aqueous [Ta(C4H3O5)(OH)3]⁻, distorted octahedral, singlet, ligand bound by 1 alcohol O and 2 carboxyl O; ligand, in any protonation state: L-malate by B3LYP-D4/C-PCM with no outer waters → highest harmonic wavenumber 3824 cm-1
Si (elemental silicon), defect pair of a Bi substitutional and a monovacancy, charge +1, spin 1, about Cs symmetry, nucleus: Si with 4 Si at 2.35 to 2.36 Å, 3.82 Å from the atom with the most spin, mean of 4 alike by PBEsol on HSE06 geometries (remark: the ground state is unsure; not a gapped ground state in this method; the isotropic part lacks core polarization) → isotropic ²⁹Si hyperfine coupling a -7.98 MHz, axial ²⁹Si hyperfine coupling b (A∥ = a + 2b) -1.67 MHz
first transition state (TS1) of Ge–Si bond cleavage by H2O, assisted by NH₃, in the Ge(SiH₃)₂(OH)-SiH₃ cluster model of SiGe in water, 3 further explicit waters, etchant at 1 mol/L, associative path; at this point: Ge-O forms and H transfer by B3LYP-D4/C-PCM → Ge-Si distance (bond to the leaving group) 2.396 Å, magnitude of the imaginary frequency 489 cm-1, Ge-O distance (forming bond) 2.603 Å, angle between the forming bond and the bond to the leaving group 79 degrees
bilayer of PtSSe (Se-Pt-S from the bottom) on PtSSe (S-Pt-Se from the bottom) with its upper layer shifted 5/12 of the cell's long diagonal from AbC CaB stacking, sites lettered from the bottom, anions in capitals, AbC AbC is at 1/3 by r2SCAN+rVV10 (remark: not checked against measurements) → energy relative to AbC AbC stacking 10.50 meV per unit cell, interlayer spacing between the facing atomic planes 3.190 Å
bare α-Al2O3(0001), ordered monolayer of the phosphonic acid C6H2F5O3P (R-PO(OH)2 → RPO3H* + H*, R = pentafluorophenyl, H* on a surface anion), 2.04 molecules per nm², 2 per cell by rev-vdW-DF2 (remark: not checked against measurements; protons moved, so the layer isn't quite the equation's product; includes a rearrangement of the surface) → reaction energy per molecule (from the uncoated surface and the gas, negative if favourable) -4.46 eV, reaction energy per area (from the uncoated surface and the gas, negative if favourable) -9.1 eV/nm²
a free-standing (111) film of 6 cation layers cut from monoclinic (P21/c) HfO2, bare, doped with 1 Si for Hf per 49 Å² cell, dopants in the outermost cation layer by r2SCAN on r2SCAN+rVV10 geometries (remark: not checked against measurements) → solution energy (taking up α-cristobalite and giving off monoclinic HfO2) 0.494 eV per Si, change on doping in the vacuum-level step (face near the dopants minus far face) 0.33 eV
In-Zn-O in the amorphous phase (In:Zn at. ratio 1:2), O atom (of a hydroxyl; neighbours Zn at 1.96 Å (which has 5 O), Zn at 2.02 Å (4 O), Zn at 2.03 Å (4 O); H at 0.968 Å; 0.97 Å from the defect) at interstitial H (charge +1; as a hydroxyl; nearest metals Zn at 2.5 Å, Zn at 2.6 Å, Zn at 2.6 Å, Zn at 2.7 Å and Zn at 2.9 Å) by r2SCAN with a full core hole (remark: such values missed their lab check; a learned potential made the glass) → shift of the onset of the O K-edge absorption (relative to the same atom without the defect) 1.60 eV, shift of the centroid of the O K-edge absorption (relative to the same atom without the defect) 0.75 eV
a-SiO₂ with 2.1 OSiMe3/nm² and 2.1 OH/nm², I atom (bonded to Hf; one of 4 alike) of intact adsorbed HfI4, coverage 0.69 per nm² by PBEsol ΔSCF on r2SCAN+rVV10 geometries (remark: not checked against measurements; one small patch, and a learned potential made the glass; the surface is metastable, as it has a lower form) → core-level I 3d5/2 binding-energy shift (relative to I bonded to Hf in gaseous HfI4) -2.49 eV
a-In–Ga–Zn–O with cation ratio In:Ga:Zn = 3:2:1, Zn atom (bonded to 4 O; 3.78 Å from the defect) at an O vacancy (charge +2; the missing O was bonded to 2 In and 1 Ga; nearest metals Ga at 2.3 Å, In at 2.5 Å, In at 2.6 Å, Zn at 2.9 Å and In at 3.1 Å) by HSE06 on r2SCAN geometries (remark: such values missed their lab check; a learned potential made the glass; the sign means little, as η is near 1) → quadrupole coupling C_Q of ⁶⁷Zn -21.1 MHz
Cu (copper) in Fm3̄m, Au impurity on the (111) surface, unreconstructed, with the A step (close-packed, with a square microfacet), on the vicinal (557) surface with terraces 12.4 Å wide, one Au per 7.6 Å of step, with Au in place of a step-edge Cu atom by PBEsol → height above the unrelaxed step edge 0.03 Å, offset from the unrelaxed step edge towards the lower terrace 0.00 Å, shortest Au-Cu distance 2.57 Å
GaAs (gallium monoarsenide), Fe at an interstitial site, in its lowest form at each charge by HSE06 → relaxation volume (charge +1, Fermi level at the valence band top) 8.9 Å³, relaxation volume (charge +1, Fermi level at the conduction band bottom) 27.7 Å³, slope of the formation energy with tensile biaxial strain in the (001) plane (charge +1, Fermi level at the valence band top) -46 meV/%, slope of the formation energy with tensile strain under uniaxial stress along [110] (charge +1, Fermi level at the valence band top, minimum over orientations) -26 meV/%, slope of the formation energy with tensile strain under uniaxial stress along [110] (charge +1, Fermi level at the valence band top, maximum over orientations) -19 meV/%
alpha-quartz germanium(IV) oxide, defect pair of Al at the Ge position and Si at the Ge position, charge +1, spin 1, about C1 symmetry, nucleus: Si with 4 O at 1.60 to 1.70 Å, part of the defect, 4.53 Å from the atom with the most spin by r2SCAN on HSE06 geometries (remark: the isotropic part lacks core polarization) → isotropic ²⁹Si hyperfine coupling a 13.9 MHz, axial ²⁹Si hyperfine coupling b (A∥ = a + 2b) -0.23 MHz
Ti₂N (dititanium nitride) in P4₂/mnm, Ga diffusion via vacancies, on Ti's site, paired with a vacancy of Ti by PBEsol on r2SCAN geometries (remark: not checked against measurements; the host rearranges differently round the pair and the lone vacancy) → solute-vacancy binding energy (positive if they attract) 0.42 eV
SiHI₂* → SiHI* + I* on Ru/Si-terminated CsCl-type RuSi(110) with 14.4 Si/nm² preadsorbed, 0.97 nm² cell by rev-vdW-DF2 → Si-I distance in the transition state (breaking bond) 2.77 Å, magnitude of the transition state's imaginary frequency (rigid slab) 31 cm-1, net Bader charge on the adsorbate in the transition state -0.38 e, zero-point correction to the forward barrier -0.02 eV
In-Zn-O in the amorphous phase (In:Zn at. ratio 1:1), In atom (bonded to 5 O; 3.85 Å from the defect) at an O vacancy (charge 0; the missing O was bonded to 2 In and 2 Zn; nearest metals In at 1.4 Å, Zn at 1.7 Å, In at 2.6 Å, Zn at 2.7 Å and Zn at 3.0 Å) by HSE06 on r2SCAN geometries (remark: such values missed their lab check, which had only other elements; a learned potential made the glass; it may ionize in a larger cell) → quadrupole coupling C_Q of ¹¹⁵In 342 MHz
aqueous cleavage of the Si-O bond of SiH(CH₃)₂-OSiH₃ (a cluster model of a silylated oxide or low-k film) by H₃PO₄, 3 further explicit waters, etchant at 1 mol/L, direct path with no adduct by PBE0-D3(BJ)/SMD//B3LYP-D4 (remark: this method missed its lab check) → Gibbs energy barrier at 25 °C (largest rise from the reactants or any minimum reached first) 88.7 kJ/mol, log10 of the Eyring rate per bond in s⁻¹ (25 °C, 1 mol/L of etchant) -2.7